DFT results

Sc$_3$SiC (#221), germanium incorporated on the silicon sublattice ($\mathrm{Ge_{Si}}$), site fraction 1/7 by DFT (LDA) (remark: doubtful: it includes the strain energy of another functional's geometry) -> substitution energy -0.32 eV
WAl$_{12}$ intermetallic (#204), titanium incorporated on the tungsten sublattice ($\mathrm{Ti_{W}}$), site fraction 1/4 by r2SCAN+SOC -> substitution energy 0.32 eV
Mn$_5$Ir intermetallic (#189), nickel incorporated on the manganese sublattice ($\mathrm{Ni_{Mn}}$) (next to 2 Ir and 10 Mn), site fraction 1/30 by DFT-r2SCAN (remark: doubtful: the reference from which the result counts may be unsound) -> substitution energy -0.35 eV
A15 IrV$_3$, germanium incorporated on the iridium sublattice ($\mathrm{Ge_{Ir}}$), site fraction 1/8 by DFT-r2SCAN -> substitution energy 0.94 eV
Cr3Si-type SnMo$_3$, tantalum incorporated on the tin sublattice ($\mathrm{Ta_{Sn}}$), site fraction 1/8 by PET-OMat-S (machine-learned potential) -> substitution energy -0.48 eV
In2Al4As5Sb (P3m1), Ge substituting for Al (site 2 of 4), 1 in 16 by DFT-r2SCAN -> substitution energy 1.83 eV
ZrS (zirconium sulfide) (#129), palladium incorporated on the zirconium sublattice ($\mathrm{Pd_{Zr}}$), site fraction 1/16 by PET-OMat-S (machine-learned potential) -> substitution energy 1.02 eV
SrTiSn3 (P63/mmc), V substituting for Ti, 1 in 6 by DFT-r2SCAN -> substitution energy 0.68 eV
HfNbCr$_4$ intermetallic (#216), cobalt incorporated on the chromium sublattice ($\mathrm{Co_{Cr}}$), site fraction 1/16 by DFT-r2SCAN -> substitution energy 0.10 eV
Zr$_5$Ge$_3$ (zirconium germanide) (#69), antimony incorporated on the germanium sublattice ($\mathrm{Sb_{Ge}}$) (9-fold site), site fraction 1/12 by r2SCAN+SOC (remark: doubtful: it includes the strain energy of another functional's geometry) -> substitution energy 0.53 eV
Hg$_2$CdSSe$_2$ (#8), arsenic incorporated on the sulfur sublattice ($\mathrm{As_{S}}$), site fraction 1/6 by r2SCAN+D4 (remark: doubtful: it includes the strain energy of another functional's geometry) -> substitution energy 1.87 eV
AgNCO (#148), indium incorporated on the silver sublattice ($\mathrm{In_{Ag}}$), site fraction 1/6 by DFT (LDA) (remark: doubtful: it includes the strain energy of another functional's geometry) -> substitution energy 0.13 eV